{"formula": "SrPtGe", "sg": "P2_13", "xc": "DFT (r2SCAN)", "magnetic moment [μB/atom]": 0.0}
{"formula": "W6Mo", "sg": "R-3", "case": "(10-10) surface", "xc": "DFT (r2SCAN)", "surface energy [J/m2]": 3.6}
{"formula": "CuCd2GaS4", "sg": "I-42m", "case": "(101) surface", "xc": "DFT (r2SCAN)", "surface energy [J/m2]": 0.5}
{"formula": "AlB2", "sg": "P6/mmm", "xc": "r2SCAN+rVV10", "formation energy [eV/atom]": -0.1, "measured": "formation enthalpy = -67 kJ/mol (hexagonal)"}
{"formula": "Pr2N", "sg": "P-3m1", "xc": "DFT (r2SCAN)", "density [g/cm³]": 6.43, "energy above competing phases [meV/atom]": 54}
{"formula": "LiCrTiO4", "sg": "P4322", "case": "double counting: following, bands: r2scan, kelvin: 600, wavelength: 633", "xc": "r2SCAN+DMFT at 600 K with no U on the anions", "gap of the paramagnet in DMFT's optics [eV]": 2.0, "reflectance at 633 nm by DMFT [%]": 15, "absorption coefficient at 633 nm by DMFT [per μm]": 0.2, "photon energy at which an insulator's absorption reaches 5 per μm by DMFT [eV]": 2.7, "solar absorptance of an insulator's 200 nm film by DMFT [%]": 17}
{"formula": "TlBiP2Se6", "sg": "P2_1/c", "xc": "a photodiode's simulation (drift-diffusion, with HSE06's gap and AMSET on r2SCAN's bands)", "photodiode bandwidth [GHz]": 0.08, "bandwidth-efficiency product [GHz]": 0.08, "saturation current density [A/cm²]": 8.2, "quantum efficiency at 355 nm [%]": 100}
{"formula": "russellite bismuth tungsten oxide", "xc": "DFT (PBEsol)", "largest coupling of a shear thickness vibration [%]": 33.6, "largest transverse coefficient e31,f of a clamped film [C/m²]": 2.18, "largest harvesting figure e31,f²/ε [GPa]": 12.5}
{"formula": "Mg2CdZnSe4", "sg": "I-42m", "xc": "at 0 K, r2SCAN+rVV10", "largest clamped Pockels coefficient r [pm/V]": 1.99, "clamped n³r in the best direction [pm/V]": 23.8, "largest clamped n³r over the permittivity along the field [pm/V]": 2.98}
{"formula": "GdYV2O8(100)", "sg": "I-4m2", "xc": "r2SCAN+U", "surface energy [J/m2]": 0.6}
{"formula": "Ba3CaSi8", "sg": "R32", "case": "(01-15) surface", "xc": "DFT (r2SCAN)", "surface energy [J/m2]": 0.8}
{"formula": "rhombohedral BiFeO3", "sg": "R3c", "xc": "Meep, on r2SCAN+U with the gap of HSE06", "wire-grid extinction ratio at 365 nm [dB]": 2.1, "wire-grid transmittance at 365 nm [%]": 94}